Simulation summary

| formula | case | functional | remark | length of the O-Hf bond created by the reaction, measured in the product [Å] |
|---|---|---|---|---|
| chlorinated (-111) face of monoclinic-phase HfO2 with 2.3 singly coordinated and 6.9 bridging Cl ligands per nm² | reaction Cl* + Hf(MeCp)2Me(OMe) → OMe* + Hf(MeCp)2MeCl (Hf(MeCp)2Me(OMe) = methoxo(methyl)bis(methylcyclopentadienyl)hafnium), 1.31 nm² supercell | r2SCAN+rVV10 | includes the strain of a crowded layer | 1.92 |